DFT results

With r²SCAN, we obtain for Zn2GaAl3O8 (R-3m) a conduction-band effective mass of 0.34 m_e.
With r²SCAN, we obtain for Li2Co3BiO8 (R-3m) a total magnetic moment per atom of 0.00 μ_B/atom.
With DFT-LDA, we obtain for Ni1 Pt1 Si2 (Pmc21) (+2% (010) biaxial strain) a theoretical VBM–CBM gap of 0.00 eV.
With r²SCAN, we obtain for Ag2CuSn (P3m1) (at 8 GPa) a D(E) averaged from about 0.4 eV below to about 0.4 eV above EF of 0.322 states/eV per atom.